Calculated properties

amorphous indium gallium zinc oxide with an atomic ratio of In:Ga:Zn = 2:1:1, O atom (bonded to 3 In and 1 Zn; 3.82 Å from the defect) at an O vacancy holding one H (charge +1; as H on metal; the missing O was bonded to 1 In, 1 Ga and 2 Zn; nearest metals In at 1.9 Å, Zn at 2.0 Å, Zn at 2.1 Å, Ga at 2.2 Å and Ga at 3.6 Å) / LAK on r²SCAN geometries (remark: such values missed their lab check; a learned potential made the glass) / quadrupole coupling C_Q of ¹⁷O: -3.25 MHz
PH3 adsorbed on Ni/Si-terminated NiSi(010) (axes b < a < c) / rev-vdW-DF2 / shortest bond from adsorbate P to surface Ni: 2.21 Å / longest P-H bond length within the adsorbate: 1.43 Å
electron-induced ion-pair dissociation of gaseous Pt(CO)2(PH3) into CO⁺ and Pt(CO)(PH3)⁻ / ωB97M-V//ωB97X-D3(BJ) (remark: not checked against measurements; unsure, as CCSD(T) disagrees) / thermochemical threshold energy at 0 K: 15.11 eV
amorphous In-Ga-Zn oxide (In:Ga:Zn = 3:1:1), O atom (bonded to 2 In and 1 Ga; to 2 In and 2 Ga without the defect; 3.35 Å from the defect) at an O vacancy (charge 0; the missing O was bonded to 2 In and 1 Zn; nearest metals In at 2.0 Å, Zn at 2.1 Å, In at 2.6 Å, In at 2.7 Å and Ga at 3.4 Å) / LAK on r²SCAN geometries (remark: such values missed their lab check; a learned potential made the glass; it may ionize in a larger cell) / quadrupole coupling C_Q of ¹⁷O: 4.18 MHz
Nb (Im-3m), free-standing 1.34 nm diameter [110] nanowire, 36 atoms per repeat / r²SCAN (remark: magnetic here, unlike the bulk, perhaps spuriously; functionals differ widely on its moments) / largest atomic magnetic moment: 0.49 μB / lowest atomic magnetic moment (negative if opposed to the largest): -0.10 μB / net sum of the atomic magnetic moments (per 36-atom cell): 3.28 μB
bare AlN(10-10), etch step *AlCl2 + Cl2(g) → *AlCl2-Cl + Cl (on 1 Al and 1 N) (Cl2 splitting its Cl-Cl bond; once the site has reacted with 2 Cl2), 0.93 nm² cell / HSE06-D3(BJ)//r²SCAN+rVV10 (remark: not checked against measurements) / adsorption energy before reaction (negative if bound): -1.07 eV
reaction Co(Me-amd)2* + H* → Co(Me-amd)* + HMe-amd* on Al/Co-terminated CoAl(110), HMe-amd: N,N'-dimethylacetamidine, Me-amd: N,N'-dimethylacetamidinate / RPBE//rev-vdW-DF2 (remark: the saddle has no imaginary mode on a rigid slab; the program warned about an electronic state; the saddle is only one stage's, and another may be higher; DFT didn't follow the whole path) / activation barrier from the separately adsorbed reactants: 1.56 eV
zinc-blende GaAs (F-43m), N migration by the interstitial mechanism, path: the lowest for long-range travel, charge 0 / r²SCAN (remark: this method missed its lab check) / migration barrier at a hydrostatic volume change of -1.5%: 1.212 eV / migration barrier at a hydrostatic volume change of +1.5%: 1.191 eV / migration barrier at -2% biaxial strain in the (001) plane in the most favourable orientation: 1.304 eV / migration barrier at +2% biaxial strain in the (001) plane in the most favourable orientation: 1.219 eV / migration barrier at -1% strain under uniaxial stress along [110] in the most favourable orientation: 1.269 eV / migration barrier at +1% strain under uniaxial stress along [110] in the most favourable orientation: 1.201 eV
ordinary oxygen site in the vicinity of the interface of amorphous Al2O3 on amorphous InGaZn4O7, 5.1 Å into the amorphous Al2O3 from interface 2, total charge +1, reaction: O-H → H on another O, sought towards the channel's middle / r²SCAN + harmonic transition-state theory (remark: one path at one site in one model; the products have a lower arrangement; only H's modes are counted; no tunnelling; not checked against measurements) / kinetic isotope effect on the reverse rate, hydrogen over deuterium (at 125 °C): 3.3 / kinetic isotope effect on the reverse rate, hydrogen over deuterium (at 400 °C): 2.2
near-interface oxygen vacancy in a-SiO2/a-InGaZnO4, d = 4.3 Å from interface 2 into a-InGaZnO4, local coordination 4 × Zn / TASK (remark: one site in one model; the glass itself may hold the carrier; a nearby site is lower; a lower state of another sort isn't counted; includes a wider rearrangement of the stack; not converged with the cell's size; a lower structure may be missing; the same calculation in HSE06 missed its lab check) / transition level above valence band of amorphous InGaZnO4 (+2/0): 1.83 eV
second intermediate in the aqueous cleavage of the Si-N bond of SiF3-NHSiH3 (a cluster model of silicon nitride) by F⁻ with NH4⁺, 3 further explicit waters, etchant at 1 mol/L, its parts already together, associative path; at this point: adduct / ωB97M-V/SMD//B3LYP-D4 / Si-N Wiberg bond order (bond to the leaving group): 0.60 / intrinsic atomic orbital charge on the central Si: 1.95 e / intrinsic atomic orbital charge on the leaving N: -1.17 e / Si-O Wiberg bond order (new bond): 0.35
zircon (ZrSiO4), Mg dopant on a Zr site / DD-RSH-CAM (remark: this charge state isn't settled) / distance from the Mg atom to its nearest neighbour, O (charge +2): 1.86 Å / displacement of the Mg atom from the lattice site (charge +2): 0.55 Å / distance from the Mg atom to its nearest neighbour, O (charge +1): 1.87 Å / displacement of the Mg atom from the lattice site (charge +1): 0.41 Å / distance from the Mg atom to its nearest neighbour, O (charge 0): 2.01 Å / displacement of the Mg atom from the lattice site (charge 0): 0.34 Å